DFT results

InGaZnO<sub>4</sub> in the amorphous phase, O atom (bonded to 2 In and 2 Ga; 3.61 Å from the defect) at an O vacancy holding one H (charge -1; as H on metal; the missing O was bonded to 3 In and 1 Ga; nearest metals In at 1.6 Å, In at 1.8 Å, In at 2.2 Å, Zn at 3.5 Å and Ga at 3.6 Å)
functional: DFT (r2SCAN)
remark: not checked against measurements; a learned potential made the glass; metals trap two of the electrons, and in HSE06 such forms are almost never as stable as charge +1; without the cell's charged background, about 0.2 eV higher per unit of positive charge; with the core hole its sign may differ
initial-state O 1s binding-energy shift (relative to its element's mean in the defect-free film): -0.07 eV
initial-state O 1s binding-energy shift (relative to the same atom without the defect): -0.26 eV